formula & space group & system & method & remark & net moment [μB/atom] \\
\hline
NiCu$_3$ & P-6m2 & (11-20) surface, t$_{film}$ = 3.7 Å & DFT-HSE06 & doubtful: the cells may be in different spin or electronic states, so their differences needn't come from the stated change & 0.20 \\
double perovskite Ba$_2$HoNbO$_6$ & - & (110) surface, t$_{film}$ = 8.9 Å & DFT-HSE06 & - & 0.40 \\
CsKRhF6 & P3m1 & - & DFT-r2SCAN & - & 0.11 \\
Y$_2$FeIrGa$_4$ & Amm2 & - & HISS & not the ground state & 0.35 \\
GdVO$_4$ & I4$_1$/amd & (100) surface, t$_{film}$ = 10.8 Å & DFT-PBEsol & - & 1.17 \\
SrNi$_2$ZnF$_8$ & Cmmm & (100) surface, t$_{film}$ = 10.2 Å & DFT-PBEsol & - & 0.33 \\
MnCoO$_4$ & C2/m & 2D form, 2 monolayers & rVV10 & doubtful & 0.33 \\
Fe$_{13}$Co$_2$Ir & P4/mmm & - & DFT-r2SCAN & - & 2.45 \\
Cs2Ni3S4 & Fmmm & (110) surface, 10.1 Å film & DFT-r2SCAN & - & 0.11 \\
Mg$_4$CuO$_5$ & I4/mmm & (110) surface, t$_{film}$ = 4.2 Å & HSEsol & - & 0.10 \\
VMnRuCo & F-43m & (110) surface, 4.1 Å film & r2SCAN+rVV10 & doubtful & 1.10 \\
FeCo$_2$ & P-3m1 & (10-10) surface, t$_{film}$ = 10.2 Å & DFT-PBEsol & - & 2.06 \\